## ZrNb₂Mo [Immm]
DFT (r2SCAN) results
λ_dip (reflectance): 440 nm
reflectance at the dip: 54 %

## ScNiRhZn [F-43m]
DFT (r2SCAN) results
λ_dip (reflectance): 450 nm
reflectance at the dip: 42 %

## LaRu2GeAs [I4mm]
DFT (r2SCAN) results
λ_dip (reflectance): 400 nm
reflectance at the dip: 38 %

## La₂GeN [Cmcm]
DFT (r2SCAN) results
λ_dip (reflectance): 440 nm
reflectance at the dip: 35 %

## Ru5PtAl6 [Immm]
DFT (r2SCAN) results
λ_dip (reflectance): 600 nm
reflectance at the dip: 30 %

## plutonium hexaboride (PuB₆) [Pm-3m]
DFT (r2SCAN) results
λ_dip (reflectance): 470 nm
reflectance at the dip: 29 %

## TiRh6Zn5 [Cmmm]
DFT (r2SCAN) results
λ_dip (reflectance): 570 nm
reflectance at the dip: 51 %

## Sc₆Se₅S [C2/m]
DFT (r2SCAN) results
λ_dip (reflectance): 430 nm
reflectance at the dip: 9 %

## MgRhPdGe [F-43m]
DFT (r2SCAN) results
λ_dip (reflectance): 440 nm
reflectance at the dip: 34 %

## La2Sn [I4/mmm]
DFT (r2SCAN) results
λ_dip (reflectance): 510 nm
reflectance at the dip: 53 %

## CaY₂Cu₃ [P4/mmm]
DFT (r2SCAN) results
λ_dip (reflectance): 440 nm
reflectance at the dip: 31 %

## La₃IrIn₃Si₂ [P-62m]
DFT (r2SCAN) results
λ_dip (reflectance): 570 nm
reflectance at the dip: 48 %

## TiMnRuRh [F-43m]
DFT (r2SCAN) results
λ_dip (reflectance): 660 nm
reflectance at the dip: 56 %

## MgZrAg₂ [Fm-3m]
DFT (r2SCAN) results
λ_dip (reflectance): 690 nm
reflectance at the dip: 49 %

## La₄CSb₂ [I4/mmm]
r²SCAN+rVV10 results
λ_dip (reflectance): 400 nm
reflectance at the dip: 33 %

## La₆Si₂PBr₃ [C2/m]
r²SCAN+rVV10 results
λ_dip (reflectance): 710 nm
reflectance at the dip: 23 %

## nitinol (TiNi) [P-3]
DFT (r2SCAN) results
λ_dip (reflectance): 560 nm
reflectance at the dip: 43 %

## Mg₄Ni₅Sn₆ [R3m]
DFT (r2SCAN) results
λ_dip (reflectance): 420 nm
reflectance at the dip: 45 %

## Mg₂AgGa [P4/mmm]
DFT (r2SCAN) results
λ_dip (reflectance): 460 nm
reflectance at the dip: 66 %

## CaLa4As5 [Immm]
r²SCAN+rVV10 results
λ_dip (reflectance): 610 nm
reflectance at the dip: 27 %

## ScCoIrAl [F-43m]
DFT (r2SCAN) results
λ_dip (reflectance): 400 nm
reflectance at the dip: 34 %

## Sc₄Pt₂CuAu [R-3m]
DFT (r2SCAN) results
λ_dip (reflectance): 440 nm
reflectance at the dip: 21 %

## Sc₄Ge₂O [I4/mmm]
DFT (r2SCAN) results
λ_dip (reflectance): 720 nm
reflectance at the dip: 41 %

## Mg₄AuGa [R-3m]
DFT (r2SCAN) results
λ_dip (reflectance): 540 nm
reflectance at the dip: 39 %